We ran DFT (LDA) on ordered ReS0.5Se1.5 (P3m1) and found that its density of states within about 0.2 eV of the Fermi energy is 0.679 states/eV per atom.
We ran DFT-PBE on B20 NiSi (P213) (+3.6% uniaxial strain along [111]) and found that its density of states within about 0.2 eV of the Fermi energy is 0.368 states/eV per atom.
We ran DFT (r2SCAN) on a 2D slab of CrTa3Se8 and found that its density of states within about 0.2 eV of the Fermi energy is 0.311 states/eV per atom and its spin polarization near the Fermi level is -35.55 %.
When VH (Fm-3m) (on the lattice of NiH) is calculated with DFT (r2SCAN), the density of states within about 0.2 eV of the Fermi energy is 0.659 states/eV per atom and the average Fermi velocity is 3.574 10⁵ m/s.
We ran MS2 on ordered Mg0.5Zn0.5Se (P4/mmm) (+6.75% [110]/[001] shear strain) (remark: doubtful) and found that its density of states within about 0.2 eV of the Fermi energy is 0.112 states/eV per atom.
We ran optB88-vdW on NbMo (Pm-3m) and found that its density of states within about 0.2 eV of the Fermi energy is 0.608 states/eV per atom and its average Fermi velocity is 8.379 10⁵ m/s.
Experimentally, RuSrO3 (perovskite, Pnma) has an ordered moment of 1.4 μB (for Ru, neutron diffraction). When RuSrO3 (Imma) is calculated with DFT (r2SCAN), the density of states within about 0.2 eV of the Fermi energy is 0.258 states/eV per atom, the spin polarization near the Fermi level is -99.22 % and the largest single-site spin moment (m_max) is 1.142 μ_B.
We ran DFT (LDA) on Al5Ti3 (Pmmm) and found that its density of states within about 0.2 eV of the Fermi energy is 0.576 states/eV per atom.
When Mn2CaPAs (P3m1) (external pressure of 4 GPa) is calculated with DFT (LDA), the density of states within about 0.2 eV of the Fermi energy is 0.851 states/eV per atom, the spin polarization near the Fermi level is 6.84 % and the largest single-site spin moment (m_max) is 2.040 μ_B.
We ran PW91 on HfMoO4 (Cmmm) (external pressure of 8 GPa) and found that its density of states within about 0.2 eV of the Fermi energy is 0.286 states/eV per atom, its spin polarization near the Fermi level is 99.89 % and its largest single-site spin moment (m_max) is 1.676 μ_B.
When C15 Co2Ta (uniaxial [001] strain of +1.2%) is calculated with DFT-PBE, the density of states within about 0.2 eV of the Fermi energy is 1.422 states/eV per atom, the spin polarization near the Fermi level is -24.66 %, the largest single-site spin moment (m_max) is 0.381 μ_B, the strain energy E_s is 1.525 meV/atom and the σ (uniaxial, tension positive) is 3.256 GPa.
We ran PW91 on WGeSi (Cm) and found that its density of states within about 0.2 eV of the Fermi energy is 0.144 states/eV per atom.